{"formula": "O vacancy–Cl complex near the amorphous Al2O3/bixbyite In2O3(001) interface", "case": "0.1 Å from interface 1 on the amorphous Al2O3 side", "xc": "DFT-r2SCAN", "remark": "one site in one model; includes a wider rearrangement of the stack; not checked against measurements", "dissociation energy for release of a free Cl atom, defect charge q = +1 in both initial and final states [eV]": 2.44}
{"formula": "an O vacancy with added Cl near the interface of amorphous HfO2 on amorphous In3GaZn2O8", "case": "0.5 Å into the amorphous In3GaZn2O8 from interface 1", "xc": "DFT-r2SCAN", "remark": "one site in one model; a lower structure may be missing; not checked against measurements", "energy gain on capture of a free Cl atom (positive if bound), Fermi level at the a-In3GaZn2O8 valence band maximum [eV]": 2.48, "energy required to remove the Cl atom to a free atom, with the Fermi level at midgap of amorphous In3GaZn2O8 [eV]": 3.07}
{"formula": "O vacancy with added Cl near the amorphous HfO2/amorphous In2O3 interface", "case": "6.5 Å from interface 1 on the amorphous In2O3 side", "xc": "DFT-HSE06", "remark": "one site in one model; a lower structure may be missing; not checked against measurements", "energy gain on capture of a free Cl atom (positive if bound), Fermi level at the a-In2O3 valence band maximum [eV]": 1.31, "energy required to remove the Cl atom to a free atom, with the Fermi level at midgap of amorphous In2O3 [eV]": 2.33, "E_bind of Cl (isolated-atom reference, positive = stable against loss of the atom), EF at the amorphous In2O3 CBM [eV]": 3.35}
{"formula": "O vacancy with added Cl near the amorphous Al2O3/amorphous InGaZnO4 interface", "case": "6.4 Å from interface 1 on the amorphous InGaZnO4 side", "xc": "DFT-HSE06", "remark": "one site in one model; the defect moves or rebonds away from this site; a lower structure may be missing; includes a wider rearrangement of the stack; not checked against measurements", "dissociation energy for release of a free Cl atom, defect charge q = +2 in both initial and final states [eV]": 0.52, "energy gain on capture of a free Cl atom (positive if bound), Fermi level at the a-InGaZnO4 valence band maximum [eV]": 1.60, "energy required to remove the Cl atom to a free atom, with the Fermi level at midgap of amorphous InGaZnO4 [eV]": 0.87, "E_bind of Cl (isolated-atom reference, positive = stable against loss of the atom), EF at the amorphous InGaZnO4 CBM [eV]": 2.19}
{"formula": "O vacancy with added Cl near the amorphous SiO2/amorphous InGaZnO4 interface", "case": "1.6 Å from interface 1 on the amorphous SiO2 side", "xc": "DFT-r2SCAN", "remark": "one site in one model; includes a wider rearrangement of the stack; not checked against measurements", "energy gain on capture of a free Cl atom (positive if bound), Fermi level at the a-InGaZnO4 valence band maximum [eV]": 2.09, "energy required to remove the Cl atom to a free atom, with the Fermi level at midgap of amorphous InGaZnO4 [eV]": 2.85, "E_bind of Cl (isolated-atom reference, positive = stable against loss of the atom), EF at the amorphous InGaZnO4 CBM [eV]": 3.60}
{"formula": "Si dangling bond (backed by three N) with added Cl near the interface of SiO2 on Si3N4", "case": "6.8 Å from interface 1 on the amorphous Si3N4 side", "xc": "HISS", "remark": "one site in one model; the site was built around H, so may be tight; a lower structure may be missing; the passivant doesn't stay bonded at the defect; the defect moves or rebonds away from this site; not checked against measurements", "energy gain on capture of a free Cl atom (positive if bound), Fermi level at the a-Si3N4 valence band maximum [eV]": 1.52}
{"formula": "Si dangling bond (backed by two N and one O) with added Cl near the interface of Si4O5N2 on Si(001)", "case": "1.9 Å from interface 1 on the amorphous Si4O5N2 side", "xc": "DFT-HSE06", "remark": "one site in one model; the site was built around H, so may be tight; a lower structure may be missing; not checked against measurements", "dissociation energy for release of a free Cl atom, defect charge q = 0 in both initial and final states [eV]": 4.35, "Cl detachment energy to a free atom (electron chemical potential at the Si valence band top, positive if bound) [eV]": 3.22, "Eb vs. free Cl atom (EF at Si midgap, positive if bound) [eV]": 3.79, "energy required to remove Cl as a free atom with EF at the bottom of the Si conduction band [eV]": 4.35}
{"formula": "As dangling bond (backed by one As, one Ga and one In) with added Cl near the interface of Al2O3 on As-terminated In0.5Ga0.5As(001)", "case": "0.9 Å inside the In0.5Ga0.5As from interface 1, where its top As-terminated (001) surface meets Al2O3", "xc": "HISS", "remark": "one site in one model; the site was built around H, so may be tight; a lower structure may be missing; the passivant doesn't stay bonded at the defect; the defect moves or rebonds away from this site; not checked against measurements", "dissociation energy for release of a free Cl atom, defect charge q = -1 in both initial and final states [eV]": 3.05, "Cl binding energy Eb (free-atom reference, positive if bound, EF at In0.5Ga0.5As midgap) [eV]": 3.05, "energy cost of removing the bound Cl as a free atom with EF at the conduction band edge of In0.5Ga0.5As [eV]": 3.31}
{"formula": "SiO2 on Si(001)", "case": "Si dangling bond (backed by three Si, a model of the Pb1 centre) with added Cl near the interface, 0.7 Å into the Si from interface 2", "xc": "DFT-HSE06", "remark": "one site in one model; the site was built around H, so may be tight; a lower structure may be missing; not checked against measurements", "dissociation energy for release of a free Cl atom, defect charge q = 0 in both initial and final states [eV]": 3.62, "Cl detachment energy to a free atom (electron chemical potential at the Si valence band top, positive if bound) [eV]": 3.62, "Eb vs. free Cl atom (EF at Si midgap, positive if bound) [eV]": 3.62, "energy required to remove Cl as a free atom with EF at the bottom of the Si conduction band [eV]": 3.44}
{"formula": "Si dangling bond (backed by two O and one Ge) with added Cl near the interface of SiO2 on Ge(001)", "case": "1.1 Å from interface 2 on the amorphous SiO2 side", "xc": "DFT-HSE06", "remark": "one site in one model; a nearby site is lower; a lower state of another sort isn't counted; the site was built around H, so may be tight; a lower structure may be missing; not checked against measurements", "dissociation energy for release of a free Cl atom, defect charge q = 0 in both initial and final states [eV]": 4.27}